Simulation summary

acanthite Ag2S
functional: DFT-PBEsol
formation energy from the elements: 0.0 eV atom⁻¹
measured: formation enthalpy = -32.6 kJ/mol, or -0.113 eV/atom (α, orthorhombic, 298 K)

Bi2Si2O7 [P2_1/c]
functional: DFT (r2SCAN)
formation energy from the elements: -2.3 eV atom⁻¹

Li4CrMn2P3 [Cmme]
functional: DFT (r2SCAN)
formation energy from the elements: -0.7 eV atom⁻¹

KNbWO6 [P3], non-spin-polarized
functional: DFT (r2SCAN)
formation energy from the elements: -2.6 eV atom⁻¹

TiIrCu [I4mm]
functional: DFT-PBE
formation energy from the elements: -0.5 eV atom⁻¹

Fe2IrTcO8 [Cmm2]
functional: DFT (r2SCAN)
formation energy from the elements: -1.4 eV atom⁻¹

LiMgAuGe [F-43m]
functional: DFT-PBE
formation energy from the elements: -0.4 eV atom⁻¹

TiNi2Si2 [I4/mmm]
functional: r2SCAN+rVV10
formation energy from the elements: -0.7 eV atom⁻¹

NaAuBe2As2 [P-3m1]
functional: HSEsol
formation energy from the elements: -0.2 eV atom⁻¹

Ba3P14 [P-1]
functional: r2SCAN+rVV10
formation energy from the elements: -0.6 eV atom⁻¹

Yb2NiGe [Amm2]
functional: DFT-PBE
formation energy from the elements: -0.5 eV atom⁻¹

Sc2AsSe [P4/mmm]
functional: DFT (r2SCAN)
formation energy from the elements: -1.8 eV atom⁻¹